{"compound": "polar-oriented GaN with SiO2 overlayers", "system": "Ga atom (bonded to 3 O at 1.78 to 1.92 Å and 1 N at 1.97 Å; 2.5 Å from the defect's centre; 1.2 Å into the amorphous SiO2 from the interface at the N face (000-1) of GaN) at interstitial H (charge +1; 3.6 Å into the amorphous SiO2 from the interface at the N face (000-1) of GaN) in a stack", "method": "hybrid DFT (HSE06)", "remark": "one small model of the interface", "IAO-derived net atomic charge q(Ga) in the ground state [e]": 1.11}
{"compound": "amorphous HfO2 on amorphous InGaZnO4", "system": "Ga atom (bonded to 3 O at 1.87 to 1.94 Å and 1 In at 2.70 Å; 1.7 Å from the defect's centre; 6.8 Å into the amorphous InGaZnO4 from the interface) at an O vacancy (charge 0; 5.2 Å into the amorphous InGaZnO4 from the interface) in a stack", "method": "hybrid DFT (HSE06)", "remark": "one small model of the interface", "IAO-derived net atomic charge q(Ga) in the ground state [e]": 0.74}